First-principles data

1. hexagonal tantalum mononitride [P6̄2m, No. 189], ε-phase, shear on the (011̄0) plane in the [21̄1̄0] direction, all other stresses relaxed: RPBE (remark: the same calculation in r2SCAN missed its lab check) ideal shear strength (first maximum of the true stress) 31.5 GPa
2. hexagonal indium(III) phosphide [P6₃mc, No. 186], wurtzite phase, under pure shear stress on the (101̄0) plane in the [1̄21̄0] direction: HSE06 on r²SCAN geometries (remark: the same calculation in r2SCAN missed its lab check) τ_ideal (est. at r2SCAN γ_peak) 6.31 GPa
3. cubic strontium difluoride [Fm3̄m, No. 225], cubic fluorite, shear plane (001), shear direction [110], all other σij = 0: RPBE (remark: the same calculation in r2SCAN missed its lab check; in r2SCAN an instability sets in before the peak) ideal shear strength (first maximum of the true stress) 3.59 GPa
4. cubic gallium(III) antimonide [F4̄3m, No. 216], (111)[112̄] shear with a fixed superimposed hydrostatic pressure of 4 GPa, other stresses relaxed to their hydrostatic values, stress and strain in excess of the hydrostatic preload: RPBE (remark: not checked against measurements) ideal shear strength (first maximum of the true stress) 3.03 GPa, engineering shear strain γ at the ideal shear strength 21 %
5. hexagonal indium(III) nitride [P6₃mc, No. 186], wurtzite phase, under pure shear stress on the (0001) plane in the [21̄1̄0] direction: DFT-r2SCAN (remark: this method missed its lab check) ideal shear strength (first maximum of the true stress) 9.05 GPa, ideal-strength-to-shear-modulus ratio 0.178
6. cubic ruthenium monosilicide [Pm3̄m, No. 221], (123)[111̄] shear loading, all other σij = 0: RPBE (remark: the same calculation in r2SCAN missed its lab check; in r2SCAN an instability sets in before the peak) ideal shear strength (first maximum of the true stress) 16.4 GPa